First-principles data

La3Ni13B2 (P6/mmm) by r2SCAN meta-GGA => V/N 13 Å^3/atom
KPrTiO4 (P-421m) by r2SCAN meta-GGA (remark: 4f levels left out) => theoretical bandgap 3.0 eV
BaSr4O5 (C2/m) by r2SCAN meta-GGA => shear modulus 53 GPa, Young's modulus 132 GPa
MgHgSn2As4 (I-4) by r²SCAN+rVV10 => V/N 28 Å^3/atom
Zr5C4 (R-3m), dilute Sb solute by GGA-PBEsol => C-site substitutional solution enthalpy of Sb 1.95 eV, C-site substitutional solution enthalpy of Sb at solute saturation 3.78 eV, ΔV per Sb-for-C substitution 16.7 Å^3
Ni2TiSi (Fm-3m), (110) face, sites: 1 by RPA, on RPBE's structures => OH adsorption energy E_ads calculated within the random-phase approximation (RPA) -1.77 eV, H2O adsorption energy E_ads calculated within the random-phase approximation (RPA) -0.98 eV, OH adsorption energy minus H2O adsorption energy in the random phase approximation -0.79 eV
Hf14ZrTaO32 (P1), (001) face by r2SCAN meta-GGA => E_surf 1.6 J/m2
Hf3O (R-3c), (10-10) face by r2SCAN meta-GGA => vacuum work function 3.2 eV
BaMg40Zn7N32 (Imm2), (011) face by r2SCAN meta-GGA (remark: perhaps lowered by a distortion) => E_surf 1.3 J/m2
YHf5N4 (C2/m), (401) surface by r2SCAN meta-GGA => E_surf 2.0 J/m2
InGa7Sb8 (F-43m), P_{i} by r²SCAN+rVV10 (remark: with the framework broken) => binding energy (BE) of one additional P atom -2.57 eV
BeZnSi2As4 (I-4), (101) surface by r²SCAN+rVV10 => E_surf 1.1 J/m2
NbPdB (Cmcm) by r²SCAN+rVV10 => formation energy -0.7 eV/atom
Ba2Bi2O5 (P21/c), (100) surface, against: water by band alignment in G0W0 (on r²SCAN's bands) => G0W0 driving force for photocatalytic hydrogen evolution at pH 7 1.62 eV, OER overpotential χ(O₂) supplied by the G₀W₀ valence band edge at pH 7 0.49 eV, limiting overpotential available for photocatalytic splitting of neutral water from G_0W_0 band edges 0.49 eV
Ta4MoC4 (I4/m), (001) surface, slab: large by learned potential, on a structure that it relaxed and DFT didn't => oxygen adsorption energy predicted by a machine-learning interatomic potential on a structure optimised by the potential rather than by DFT -1.096 eV
Mg7Zn56GeO64 (Cm) by HSE06 hybrid DFT => theoretical bandgap 0.0 eV
Cu16NbP15N32 (I-4) by HSE06 hybrid DFT => theoretical bandgap 2.9 eV
CoW7(P2O7)8 (P-1) by r²SCAN+U => mass density 4.33 g/cc, ΔE vs. competing phases 5 meV atom⁻¹
Ca4TiN4 (P-1) by derived from HSE06, and from the study of doping limits (r²SCAN, against HSE06's band edges) => energy difference between the n-type and p-type doping limits 2.75 eV
Ni4SiP (Pnma) by r2SCAN meta-GGA => formation energy E_f of the most favorable swap defect between two different elements 2.85 eV
HoCu2Si2 (I4/mmm) by r2SCAN meta-GGA => V/N 15 Å^3/atom
TlGe3SbTe5 (R3m) by the study of doping limits (r²SCAN, against HSE06's band edges) => CBM energy minus n-type Fermi-level pinning energy 0.71 eV, lowest Fermi level attainable by p-type doping, referenced to the VBM -0.02 eV, lower of the two doping limits, each measured into the gap from its band edge -0.02 eV
Zn4Se3S (I-42m) by derived from HSE06, and from the study of doping limits (r²SCAN+rVV10, against HSE06's band edges) => energy difference between the n-type and p-type doping limits 3.12 eV
Pr3Ni (Pnma) by r2SCAN meta-GGA => mass density 6.75 g/cc, ΔE vs. competing phases -4 meV atom⁻¹, Fermi-level density of states 0.93 per eV per atom
inverse trirutile Cr2WO6 (P42/mnm) by r²SCAN+rVV10 => maximum local magnetic moment 2.34 Bohr magnetons, spontaneous magnetization 0.00 T, energetic preference for ferromagnetism over the lowest-lying alternative ordering -24 meV per magnetic atom; vs expt.: ordered moment = 2.1 μB (tetragonal, for Cr, neutron diffraction)
ZrWAl6 (P4/mmm) by r2SCAN meta-GGA => theoretical bandgap 0.0 eV
BiIn3S2 (I4/mmm) by r²SCAN+rVV10 => V/N 25 Å^3/atom
L21 Ni2MnSn by r2SCAN meta-GGA => mass density 8.86 g/cc, ΔE vs. competing phases 11 meV atom⁻¹, cohesive energy per atom 4.19 eV/atom, Fermi-level density of states 0.50 per eV per atom
Chevrel-phase Mo3Se4, (3-1-21) face by r2SCAN meta-GGA => E_surf 0.4 J/m2
Sc7ZrW12O48 (P1) by r2SCAN meta-GGA => V/N 19 Å^3/atom
As4Se4 (P21/c) by HSE06 with spin-orbit coupling where it matters, averaged at 300 K, over all directions => average hole effective mass (HSE06) 1.26 m0
LaAgO2 (R-3m) by r2SCAN meta-GGA => V/N 19 Å^3/atom